{"formula": "low-density amorphous InGaZnO4 (5.24 g/cm³)", "case": "In atom (bonded to 5 O at 2.06 to 2.27 Å), defect-free, quenched sample 8", "xc": "HSE06 on r2SCAN geometries", "remark": "such values missed their lab check, which had only other elements; a learned potential made the glass", "¹¹⁵In NQCC (C_Q) [MHz]": -197}
{"formula": "(100) surface of Si0.5Ge0.5 with each dimer capped by OH at silicon and H at germanium, the groups alternating sides along the row", "case": "O atom (bonded to 2 Si of the surface; accepting an H bond from O) of reacted H2O2 (split into O (on Si), OH (on Si) and H2O (with OH from the slab, with no bond to the surface)), coverage 0.82 per nm²", "xc": "PBEsol ΔSCF on r2SCAN+rVV10 geometries", "remark": "not checked against measurements; one random arrangement of the alloy; other products may be lower", "O 1s binding energy shift relative to the O atom bonded to H and O in gas-phase H2O2 [eV]": -5.09}
{"formula": "•C≡Si_3 centre near the polar-face 4H-SiC/SiO2 interface", "case": "0.8 Å into the 4H-SiC from interface 2, the C face, (000-1), of 4H-SiC against SiO2, total charge 0, reaction: C• + H2O → C-OH + H", "xc": "hybrid DFT (HSE06)", "remark": "one path at one site in one model; not checked against measurements", "EIS − E(DB⁰) − E(H2O, gas) [eV]": 0.57, "transition-state energy relative to the isolated neutral dangling bond and gas-phase H2O [eV]": 3.01, "final-state energy, EFS, with the bare neutral dangling bond and H2O in the gas phase as the energy zero [eV]": 2.14}
{"formula": "two H at a single O vacancy site in amorphous In Ga Zn oxide with In, Ga and Zn in the atomic ratio 2:1:3", "case": "mean over sites", "xc": "DFT (r2SCAN)", "remark": "a learned potential made the glass; not checked against measurements; the RPA puts such levels lower in energy", "(+2/0) charge transition level below the CBM [eV]": -0.87, "thermodynamic transition level ε(+2/0) measured downwards from the CBM, after any downhill hop in each charge state [eV]": -0.85}
{"formula": "loss of one H atom from adsorbed CH2OH to the surface, forming CHOH* and H*, on Si-terminated TiSi2 (C54) (111)", "xc": "harmonic transition-state theory on optB88-vdW//rev-vdW-DF2", "remark": "the same calculation in rev-vdW-DF2 missed its lab check on barriers", "200 °C forward rate constant, log10(k/s⁻¹)": 4.5, "300 °C forward rate constant, log10(k/s⁻¹)": 6.0, "400 °C forward rate constant, log10(k/s⁻¹)": 7.1, "log₁₀(k_−1/s⁻¹), reverse step, per site with θ = 1 for each reacting adsorbate, T = 300 °C": 9.6}
{"formula": "gas-phase dissociative electron attachment e⁻ + SiCl4(PMe3) → SiCl3(PMe3)⁻ (as loosely held pieces) + Cl", "xc": "ωB97M-V//ωB97X-D3(BJ)", "remark": "not checked against measurements", "thermochemical onset at 0 K [eV]": 1.54}
{"formula": "Si:B (Fd-3m, 3.12 at.% substitutional, N_B = 1.5×10²¹ cm⁻³)", "case": "periodic array of neutral dopants, at the undoped r2SCAN lattice, no spin-orbit coupling", "xc": "LAK on r2SCAN geometries", "remark": "the same calculation in HSE06 missed its lab check", "optical effective mass of the undoped host at the same hole concentration in the rigid-band approximation [m₀]": 0.409, "unscreened plasmon energy of the undoped host at matched hole density in the rigid-band approximation (RBA) [eV]": 2.29}
{"formula": "amorphous In-Zn-O with In:Zn = 1:1", "case": "In atom (with a share of the trapped electrons; neighbours O at 2.10, 2.13, 2.19 and 2.21 Å; nearest metal Zn at 2.91 Å; 2.13 Å from the defect) at an O vacancy holding one H (charge -1; as H on metal; the missing O was bonded to 4 In; nearest metals In at 1.9 Å, In at 2.1 Å, In at 2.3 Å, In at 2.6 Å and Zn at 3.1 Å)", "xc": "LAK on r2SCAN geometries", "remark": "such values missed their lab check, which had only other elements; a learned potential made the glass; it may ionize in a larger cell; metals trap two of the electrons, and in HSE06 such forms are almost never as stable as charge +1", "¹¹⁵In NQCC (C_Q) [MHz]": -56, "quadrupolar asymmetry": 0.07}
{"formula": "AuTe2Cl", "sg": "Cmcm, orthorhombic", "case": "r2SCAN structure, axes a < c < b", "xc": "HSE06 + Boltzmann transport with a constant mean free path", "remark": "not checked against measurements; without dispersion, so weakly bound layers or chains may lie too far apart; its Fermi surface is small, so slight doping could change this greatly", "transverse ordinary magnetoresistance Δρ/ρ0 (three-axis mean, B × mean free path = 100 T·nm) [%]": 7.0, "transverse ordinary magnetoresistance Δρ/ρ0 (three-axis mean, B × mean free path = 1000 T·nm) [%]": 340, "orbital Δρ∥/ρ0 averaged over three axes at Bℓ = 100 T·nm [%]": 2.2, "orbital Δρ∥/ρ0 averaged over three axes at Bℓ = 1000 T·nm [%]": 24}
{"formula": "zinc-blende gallium arsenide", "case": "H_i–Vac_Ga center, charge -1, spin 1/2, about Cs symmetry, nucleus: As with 4 Ga at 2.45 to 2.49 Å, 4.16 Å from the atom with the most spin, mean of 2 alike", "xc": "hybrid DFT (HSE06)", "remark": "probably depends on the cell's size; the isotropic part lacks core polarization; in a test radical the isotropic part was over 25% off the all-electron value", "⁷⁵As hyperfine principal component A1 (ordered by increasing magnitude) [MHz]": -0.28, "intermediate-magnitude principal value of the ⁷⁵As hyperfine tensor [MHz]": -1.15, "arsenic-75 hyperfine tensor eigenvalue with the largest absolute value [MHz]": 49.2}
{"formula": "Hg2Ca", "sg": "P6/mmm, hexagonal", "case": "r2SCAN structure", "xc": "r2SCAN + Boltzmann transport with a constant mean free path", "remark": "not checked against measurements", "transverse ordinary magnetoresistance Δρ/ρ0 (three-axis mean, B × mean free path = 100 T·nm) [%]": 1.7, "transverse ordinary magnetoresistance Δρ/ρ0 (three-axis mean, B × mean free path = 1000 T·nm) [%]": 34, "orbital Δρ∥/ρ0 averaged over three axes at Bℓ = 100 T·nm [%]": 0.65, "orbital Δρ∥/ρ0 averaged over three axes at Bℓ = 1000 T·nm [%]": 11}
{"formula": "In-Ga-Zn oxide (amorphous, 1:1:4 metal atomic ratio)", "case": "Zn atom (neighbours O at 1.92, 1.95, 1.99 and 2.12 Å; nearest metal Ga at 2.87 Å; 2.28 Å from the defect) at an O vacancy holding one H (charge 0; as H on metal; the missing O was bonded to 4 Zn; nearest metals Zn at 1.5 Å, Zn at 2.3 Å, Zn at 2.9 Å, Zn at 3.1 Å and Zn at 3.2 Å)", "xc": "HSE06 on r2SCAN geometries", "remark": "not checked against measurements; a learned potential made the glass; it may ionize in a larger cell; the isotropic part lacks core polarization; this form is never the stable one in HSE06", "isotropic HFCC of ⁶⁷Zn [MHz]": 17.8, "⁶⁷Zn hyperfine principal value (smallest in magnitude) [MHz]": 15.7, "intermediate-magnitude ⁶⁷Zn A-tensor principal component [MHz]": 16.2, "largest-magnitude ⁶⁷Zn A-tensor principal component [MHz]": 21.5}
{"formula": "the aqueous equilibrium [Ni(H2O)6]²⁺ + CH4N2S ⇌ [Ni(CH4N2S)(H2O)5]²⁺ + H2O", "case": "ligand, in any protonation state: thiourea", "xc": "ωB97M-V/SMD//B3LYP-D4 with 12 explicit outer waters", "remark": "this method missed its lab check; the method's mean absolute error on like measurements is 1.8 log units; a structure keeps a stray imaginary mode", "base-10 logarithm of the binding constant K at 25 °C": 1.5, "ΔG° of reaction at 25 °C [kJ mol⁻¹]": -8.8}
{"formula": "hydrogen-terminated silicon (111) with one Si-H bond per top-layer atom", "case": "etch step (*Si)SiI3 → *SiI + SiI2(g) (SiI2 leaving), 1.15 nm² cell", "xc": "r2SCAN+rVV10", "length of the new silicon–iodine bond in the reaction product [Å]": 2.48}
{"formula": "NH3 adsorbed on chlorinated α-Al2O3(0001), with 5.1 terminal Cl and 5.1 bridging OH per nm²", "case": "coverage 0.73 per nm², intact", "xc": "RPBE-D3//r2SCAN+rVV10", "remark": "not checked against measurements; at best metastable, as a reacted form is lower in r2SCAN+rVV10", "ΔE_ads (negative means binding) [eV]": -0.88}
{"formula": "bare Ru(0001)", "case": "reaction [I]* + Hf(NMe2)4 → NMe2* + [I]Hf(NMe2)3* (Hf(NMe2)4 = tetrakis(dimethylamido)hafnium) at a full inhibitor layer of iodoethane (bound by EtI → C2H4* + I* + ½ H2; 2.5 per nm²), less one molecule per cell,, 1.57 nm² cell", "xc": "r2SCAN+rVV10", "qB(reacting Ru, TS) from Bader charge analysis [e]": 0.21, "qB(reacting I, TS) from Bader charge analysis [e]": -0.26, "qB(reacting Hf, TS) from Bader charge analysis [e]": 2.24, "qB(reacting N, TS) from Bader charge analysis [e]": -1.09}
{"formula": "formation of MoO(OH)Br2I from MoO2Br2 and HI via gas-phase addition", "xc": "transition-state theory with Eckart tunneling on r2SCAN-D4//ωB97X-D3(BJ)", "remark": "not checked against measurements; part of the path wasn't followed, so the barrier may be higher; may be far slower at low pressure", "log10 of the bimolecular rate constant in cm³/(molecule·s) at 100 °C (high-pressure limit)": -20.3, "log10 of the bimolecular rate constant in cm³/(molecule·s) at 200 °C (high-pressure limit)": -19.0, "log10 of the bimolecular rate constant in cm³/(molecule·s) at 300 °C (high-pressure limit)": -18.0, "log10 of the bimolecular rate constant in cm³/(molecule·s) at 400 °C (high-pressure limit)": -17.4}
{"formula": "amorphous In-Ga-Zn oxide (In:Ga:Zn = 4:1:1)", "case": "O atom (bonded to 2 In and 1 Ga; 2.82 Å from the defect) at an O vacancy (charge 0; the missing O was bonded to 1 In and 2 Ga; nearest metals Ga at 1.4 Å, In at 1.9 Å, Ga at 2.0 Å, In at 3.5 Å and In at 3.6 Å)", "xc": "DFT (r2SCAN)", "remark": "such values missed their lab check; a learned potential made the glass", "NQCC C_Q for ¹⁷O [MHz]": 3.82, "quadrupolar asymmetry": 0.81}
{"formula": "In-Ga-Zn oxide (amorphous, 3:1:1 metal atomic ratio)", "case": "O atom (bonded to 3 In and 1 Ga; to 3 In and 1 Zn without the defect; 2.04 Å from the defect) at an O vacancy holding one H (charge +1; as H on metal; the missing O was bonded to 2 In and 1 Ga; nearest metals Ga at 1.6 Å, In at 2.2 Å, In at 2.6 Å, In at 3.2 Å and In at 3.6 Å)", "xc": "DFT (r2SCAN)", "remark": "such values missed their lab check; a learned potential made the glass", "NQCC C_Q for ¹⁷O [MHz]": -3.52, "quadrupolar asymmetry": 0.66}
{"formula": "gaseous Si(SiH3)Cl3⁻", "case": "doublet, anion of: trichloro(silyl)silane", "xc": "ωB97X-D3(BJ)", "zero-point vibrational energy [eV]": 0.794, "lowest harmonic frequency [cm-1]": 72, "highest harmonic frequency ω_max [cm-1]": 2202}
{"formula": "titanium", "sg": "P63/mmc, hexagonal", "case": "in tension along [10-10], other stresses relaxed", "xc": "DFT (r2SCAN)", "remark": "in r2SCAN the structure is unstable, or nearly so, even before it's strained; run without spin, though a magnetic state lies lower at the highest stress", "lateral strain ε_lat normal to the plane containing the load axis and [-12-10] at 1% longitudinal tensile strain [%]": -0.3, "lateral strain ε_lat normal to the plane containing the load axis and [-12-10] at 2.5% longitudinal tensile strain [%]": -0.7, "lateral strain ε_lat normal to the plane containing the load axis and [-12-10] at 5% longitudinal tensile strain [%]": -1.5, "lateral strain ε_lat normal to the plane containing the load axis and [-12-10] at 7.5% longitudinal tensile strain [%]": -2.5, "lateral strain ε_lat normal to the plane containing the load axis and [-12-10] at 10% longitudinal tensile strain [%]": -3.9, "lateral strain ε_lat normal to the plane containing the load axis and [-12-10] at 12.5% longitudinal tensile strain [%]": -5.5}
{"formula": "In-Ga-Zn oxide (amorphous, 10:1:1 metal atomic ratio)", "case": "O atom (bonded to 3 In; 2.93 Å from the defect) at interstitial H (charge -1; as a hydroxyl; nearest metals In at 2.6 Å, Zn at 2.6 Å, In at 2.7 Å, In at 2.8 Å and Zn at 2.9 Å)", "xc": "DFT (r2SCAN)", "remark": "not checked against measurements; a learned potential made the glass; it may ionize in a larger cell; metals trap two of the electrons, and in HSE06 such forms are almost never as stable as charge +1; without the cell's charged background, about 0.2 eV higher per unit of positive charge; with the core hole its sign may differ", "initial-state oxygen 1s core-electron binding energy minus its mean value in the film without defects [eV]": -0.38, "initial-state chemical shift of the O 1s XPS binding energy from the same atom's defect-free value [eV]": -0.22}
{"formula": "clean (110) facet of W", "case": "reaction [C2H3O2]* + Ru(EtCp)2 → EtCp* + [C2H3O2]Ru(EtCp)* (Ru(EtCp)2 = bis(ethylcyclopentadienyl)ruthenium) at a full inhibitor layer of acetic acid (bound by AcOH → C2H3O2* + ½ H2; 7.4 per nm²), less one molecule per cell,, 1.48 nm² cell, gas at 10 Pa", "xc": "transition-state theory on rev-vdW-DF2//r2SCAN+rVV10", "remark": "not checked against measurements; from a constrained structure, not a true saddle; the final products' energy is unknown; with estimated vibrations", "log10 of the site-normalized net reaction rate in s⁻¹ at 150 °C, with competing channels neglected": -78.1, "log10 of the site-normalized net reaction rate in s⁻¹ at 250 °C, with competing channels neglected": -63.6, "log10 of the site-normalized net reaction rate in s⁻¹ at 350 °C, with competing channels neglected": -53.6}
{"formula": "gas-phase fragmentation of GeClI3⁺ to Cl⁺ and neutral GeI3", "xc": "ωB97M-V//ωB97X-D3(BJ)", "remark": "not checked against measurements", "dissociation energy D_0 [eV]": 7.14}